Computed values

amorphous In-Ga oxide (In:Ga = 3:1), In atom (neighbours O at 2.17, 2.24, 2.24, 2.24 and 2.31 Å; nearest metal Ga at 2.96 Å; 1.95 Å from the defect) with the most spin in its sphere at an O vacancy with one H 3.2 Å away (charge 0; as H on metal; the missing O was bonded to 4 In; the metals nearest to the vacant site are In at 1.9 Å, In at 2.0 Å, In at 2.4 Å, In at 3.8 Å and In at 3.8 Å) by HSE06 on r2SCAN geometries (remark: a learned potential made the glass; it may ionize in a larger cell; this form is never the stable one in HSE06) → local s spin magnetization inside the PAW sphere 0.156 electrons, spin-up minus spin-down p occupancy of the atom's PAW sphere 0.060 electrons, l = 2 spin population in the atom's PAW augmentation sphere 0.007 electrons
Al(CH3CH(CH2)CH3)2 adsorbed on Al-terminated D023-ZrAl3(110) by optB88-vdW//rev-vdW-DF2 (remark: the same calculation in rev-vdW-DF2 missed its lab check; some starts fell apart, so it may be short-lived) → energy of formation from Al(s), CH4(g) and H2(g) 3.89 eV
hexagonal La2O3 (space group P-3m1), manganese atom occupying a lanthanum lattice site, charge -1, spin 5/2, about C3v symmetry, nucleus: La with 7 O at 2.35 to 2.81 Å, 5.52 Å from the atom with the most spin by r2SCAN on HSE06 geometries → atomic spin population (Voronoi partitioning) 0.003 electrons
zinc-blende GaAs, zinc in an interstitial position, defect charge +1, spin moment 1 μ_B, phonon-electron scattering not included by r2SCAN + T-matrix and Boltzmann transport (remark: this method missed its lab check on dopants that give free carriers; the defect's scattering is probably a little low; leaves out scattering by the defect's spin or reorientation) → lattice thermal conductivity at 300 K for a defect concentration of 1 × 10¹⁷ cm⁻³ 42.5 W m⁻¹ K⁻¹, lattice thermal conductivity at 300 K for a defect concentration of 1 × 10¹⁸ cm⁻³ 42.0 W m⁻¹ K⁻¹, 300 K lattice thermal conductivity at a defect density of 1E19 cm-3 38.3 W m⁻¹ K⁻¹, κ_ph (T = 300 K, N_def = 1 × 10²⁰ cm⁻³) 25.1 W m⁻¹ K⁻¹, phononic thermal conductivity at 300 K with 1 × 10²¹ defects per cubic centimetre 10.7 W m⁻¹ K⁻¹
Ge dangling bond back-bonded to three O atoms near the GeO2/Ge(111) interface, 5.9 Å deep in a-GeO2, measured from interface 2 by DFT-HSE06 (remark: one site in one model; its depth differs with its charge; this method missed its lab check) → U_eff = E(q+1) + E(q−1) − 2E(q) at q = 0 0.08 eV
cubic Y2O3 (space group Ia-3), bismuth atom occupying an yttrium lattice site, charge -1, spin 1/2, on the Y site with 6 O at a mean 2.28 Å, about C3 symmetry, nucleus: O with 4 Y at 2.25 to 2.31 Å, 3.96 Å from the atom with the most spin, mean of 3 alike by DFT-HSE06 (remark: this charge is never the stable one) → isotropic hyperfine interaction with the oxygen-17 nucleus -8.70 MHz, electron–nuclear dipolar coupling constant T for ¹⁷O (A∥ = A_iso + 2T) -2.00 MHz, eQV_zz/h at the ¹⁷O nucleus -0.75 MHz, electric field gradient asymmetry parameter 0.43, atomic spin population (Voronoi partitioning) 0.032 electrons, integrated s spin density inside the atomic PAW sphere 0.001 electrons
surface reaction TaBr5* → TaBr4* + Br* on aluminum-terminated Al3Ta(110) precovered with 3.6 CH3CH(CH2)CH3/nm², supercell area of 1.4 nm² by RPBE//rev-vdW-DF2 (remark: the layer rearranges into a higher form than its reference, and a lower one may exist; the reactant is unbound in this method, so this means little) → transition-state energy relative to the adsorbed reactant 0.70 eV
F diffusion along the Σ17 (530)[001] symmetric tilt grain boundary in bcc Mo by RPBE (remark: the same calculation in r2SCAN missed its lab check) → fluorine interstitial migration energy in the [001] direction 0.68 eV, fluorine interstitial migration energy in the [3-50] direction 1.39 eV